DFT results

| Compound | Space group | Functional | Result |
|---|---|---|---|
| Y-Mg-Zn-Ga compound Y2MgZn3Ga4 | No. 115 | r²SCAN | electrons per atom (filled shells, Ga 4p) 2.9; band centre from the Fermi level (filled shells, Ga 4p) -2.84 eV |
| sodium aluminum phosphide (Na3AlP2) | No. 72 | r²SCAN | electrons per atom (filled shells, Al 3p) 1.9; electrons per atom (filled shells, P 3p) 4.4; band centre from the valence band top (filled shells, P 3p) -1.58 eV |
| ScMg3Ir8 | P3m1 | r²SCAN | electrons per atom (filled shells, Sc 3d) 1.8; band centre from the Fermi level (filled shells, Sc 3d) -2.65 eV; electrons per atom (filled shells, Ir 5d) 8.0; band centre from the Fermi level (filled shells, Ir 5d) -3.35 eV |
| CrO2Cl2 | No. 4 | r²SCAN+rVV10 | electrons per atom (filled shells, Cr 3d) 4.1; band centre from the valence band top (filled shells, Cr 3d) -3.25 eV; electrons per atom (filled shells, Cl 3p) 5.2; band centre from the valence band top (filled shells, Cl 3p) -1.37 eV; electrons per atom (filled shells, O 2p) 4.4; band centre from the valence band top (filled shells, O 2p) -2.22 eV |